When a neutral P vacancy defect (Vac_{P}) (site 3 of 4) in monoclinic Al₅P₄Sb in Cm, #8 (30-atom supercell) is calculated with r2SCAN, the mean outward shift of the defect site's first shell of neighbours is -0.161 Å and the largest shift of a host atom is 0.366 Å.
When a neutral Ge vacancy defect (Vac_{Ge}) (site 3 of 3) in hexagonal HfMn₆Ge₆ in P6/mmm, #191 (39-atom supercell) is calculated with r2SCAN, the mean outward shift of the defect site's first shell of neighbours is 0.012 Å and the largest shift of a host atom is 0.485 Å.
We ran r2SCAN on a neutral Mg vacancy defect (Vac_{Mg}) (10-fold site) in monoclinic Mg₉LaSc₂ in C2/m, #12 (36-atom supercell) and found that its mean outward shift of the defect site's first shell of neighbours is -0.053 Å and its largest shift of a host atom is 0.364 Å.
We ran r2SCAN on neutral Ga on the As site (Ga_{As}) (site 2 of 3) in tetragonal InGa₂As₃ in P4̄m2, #115 (24-atom supercell) and found that its mean outward shift of the defect site's first shell of neighbours is 0.013 Å and its largest shift of a host atom is 0.084 Å.
When a neutral Y vacancy defect (Vac_{Y}) in tetragonal YZnGa₂ in P4/mmm, #123 (32-atom supercell) is calculated with r2SCAN, the mean outward shift of the defect site's first shell of neighbours is -0.160 Å and the largest shift of a host atom is 0.190 Å.
We ran r2SCAN on a neutral Mg vacancy in MgTiPd in P4/nmm (54-atom cell) and found that its mean outward shift of the defect site's first shell of neighbours is 0.015 Å and its largest shift of a host atom is 0.074 Å.
We ran r2SCAN on neutral Sb on the Ge site (Sb_{Ge}) (site 2 of 2) in tetragonal La₈Ge₅Sb in I4̄, #82 (28-atom supercell) and found that its mean outward shift of the defect site's first shell of neighbours is 0.075 Å and its largest shift of a host atom is 0.127 Å.
When a neutral Ca vacancy defect (Vac_{Ca}) in cubic CaTcF₆ in Fm3̄m, #225 (32-atom supercell) is calculated with r2SCAN, the mean outward shift of the defect site's first shell of neighbours is 0.124 Å and the largest shift of a host atom is 0.124 Å.
We ran r2SCAN on a neutral Pd vacancy defect (Vac_{Pd}) (site 3 of 4) in tetragonal PtPd₉Au₂ in P4/mmm, #123 (24-atom supercell) and found that its mean outward shift of the defect site's first shell of neighbours is -0.023 Å and its largest shift of a host atom is 0.039 Å.
When a neutral S vacancy defect (Vac_{S}) in orthorhombic Rb₂Zn₃S₄ in Ibam, #72 (36-atom supercell) is calculated with r2SCAN, the mean outward shift of the defect site's first shell of neighbours is -0.276 Å and the largest shift of a host atom is 0.470 Å.
When a neutral Ag vacancy defect (Vac_{Ag}) in tetragonal AgCu₂SbS₄ in I4̄2m, #121 (32-atom supercell) is calculated with r2SCAN, the mean outward shift of the defect site's first shell of neighbours is -0.141 Å and the largest shift of a host atom is 0.147 Å.
We ran r2SCAN on a neutral Ni-on-Co antisite (6-fold site) in NiCo2O4 in Imma (28-atom cell) (remark: doubtful) and found that its mean outward shift of the defect site's first shell of neighbours is 0.044 Å and its largest shift of a host atom is 0.049 Å.
When a neutral S vacancy defect (Vac_{S}) (site 2 of 4) in monoclinic TiMoS₂Se₂ in Pm, #6 (24-atom supercell) is calculated with r2SCAN+rVV10, the mean outward shift of the defect site's first shell of neighbours is 0.000 Å and the largest shift of a host atom is 0.085 Å.
We ran r2SCAN on neutral Pt on the Mn site (Pt_{Mn}) in trigonal BaMnPtO₆ in P312, #149 (54-atom supercell) and found that its mean outward shift of the defect site's first shell of neighbours is 0.099 Å and its largest shift of a host atom is 0.120 Å.
We ran r2SCAN on neutral Pd on the Au site (Pd_{Au}) in rhombohedral Ba₂PdAu₆Si in R3̄m, #166 (30-atom supercell) and found that its mean outward shift of the defect site's first shell of neighbours is -0.064 Å and its largest shift of a host atom is 0.153 Å.
We ran r2SCAN on a neutral Ag vacancy in ZrPd2Ag in P4/mmm (32-atom cell) and found that its mean outward shift of the defect site's first shell of neighbours is -0.042 Å and its largest shift of a host atom is 0.108 Å.
We ran r2SCAN on neutral Ga on the Sb site (Ga_{Sb}) (site 2 of 3) in orthorhombic In₃Ga₃PSb₅ in Pmm2, #25 (24-atom supercell) and found that its mean outward shift of the defect site's first shell of neighbours is -0.167 Å and its largest shift of a host atom is 0.208 Å.
When a neutral Y vacancy (next to 6 S) in Cs2Y2S3Te in P3m1 (32-atom cell) is calculated with r2SCAN, the mean outward shift of the defect site's first shell of neighbours is 0.251 Å and the largest shift of a host atom is 0.394 Å.
When a neutral Mg vacancy defect (Vac_{Mg}) in orthorhombic magnesium orthogermanate (Mg₂GeO₄) in Fddd, #70 (28-atom supercell) is calculated with r2SCAN, the mean outward shift of the defect site's first shell of neighbours is 0.244 Å and the largest shift of a host atom is 0.489 Å.
When a neutral Sn vacancy defect (Vac_{Sn}) in tetragonal SnGe₇ in P4̄m2, #115 (32-atom supercell) is calculated with r2SCAN, the mean outward shift of the defect site's first shell of neighbours is -0.491 Å and the largest shift of a host atom is 0.498 Å.
We ran PBEsol on a neutral P vacancy (next to 1 Al and 3 In) in In2Al5P3As4 in P1 (42-atom cell) and found that its mean outward shift of the defect site's first shell of neighbours is -0.328 Å and its largest shift of a host atom is 0.432 Å.
We ran PBEsol on a neutral Mn vacancy defect (Vac_{Mn}) in hexagonal MnPdP in P6̄2m, #189 (27-atom supercell) and found that its mean outward shift of the defect site's first shell of neighbours is -0.046 Å and its largest shift of a host atom is 0.170 Å.
We ran r2SCAN on a neutral O vacancy defect (Vac_{O}) (site 6 of 6) in trigonal MgZnO₂ in P3m1, #156 (36-atom supercell) and found that its mean outward shift of the defect site's first shell of neighbours is -0.129 Å and its largest shift of a host atom is 0.190 Å.
When a neutral Zn vacancy (site 3 of 6) in Zn6S3SeTe2 in Cm (24-atom cell) is calculated with r2SCAN, the mean outward shift of the defect site's first shell of neighbours is -0.056 Å and the largest shift of a host atom is 0.311 Å.